Task: estimate the GGA-PBE result for a 2D sheet of WMo₂S₆ (Cm, monoclinic) (1L nanosheet).
Answer: ionization potential (IP) 5.8 eV

Task: estimate the PBE0@PBE result for the (0001) α-quartz GeO₂ surface (P3₂21, trigonal) (film thickness 9.6 Å).
Answer: ionization potential (IP) 10.1 eV

Task: estimate the r²SCAN result for the (010) Ga₃AlN₂P₂ surface (Cm, monoclinic) (film thickness 8.8 Å).
Answer: specific surface energy 0.9 J m-2

Q: What does GGA-PBEsol give for the (100) ordered Sn₀.₂₅Ge₀.₇₅ surface (Pmn2₁, orthorhombic) (8.4-Å-thick slab passivated with hydrogen)?
A: The theoretical bandgap energy is 1.1 eV.